{"formula": "Pd9Ag2Sn", "sg": "P4/mmm", "xc": "r2SCAN", "NN Pd–Ag separation [Å]": 2.78, "nearest-neighbour Pd–Pd distance [Å]": 2.78, "NN Pd–Sn separation [Å]": 2.78}